DFT results

We ran PET-OMat-S (machine-learned potential) on Al4Pd5La (P4/mmm) and found that its shear modulus (Hill average) is 38.92 GPa, its Young's modulus (Hill average) is 105.4 GPa, its elastic constant C11 is 141.7 GPa, its elastic constant C12 is 107.7 GPa, its elastic constant C13 is 100.5 GPa and its elastic constant C33 is 187.9 GPa.